First-principles data

CrO<sub>2</sub>F<sub>2</sub> (chromyl fluoride) in P2<sub>1</sub>/c, monoclinic, Nb<sub>Cr</sub> defect, 1 out of 8 by HSE06 → net spin moment of the cell 1 μB, largest spin moment on one atom 0.571 μB
BiLa<sub>3</sub>S<sub>2</sub>(11-20) slab in P-3m1, trigonal, 4.3 Å thin film by r²SCAN → surface energy 0.89 J/m2
PtSc<sub>6</sub>Se<sub>2</sub>(10-10) slab in P-62m, hexagonal, 6.5 Å thin film by r²SCAN → mean distance to the nearest neighbour 2.719 Å, distance between the film's outermost nuclei 4.796 Å, shortest distance between two atoms 2.642 Å
NbW<sub>2</sub>TiO<sub>8</sub>, (010)-oriented film, approximately 10 Å thick, indexed in the ordered unit cell, with S on the outermost O sites by PBEsol → mean distance to the nearest neighbour 1.973 Å, height between the outermost atoms 10.91 Å, distance from a replaced site to the nearest atom of the rest of the film 2.304 Å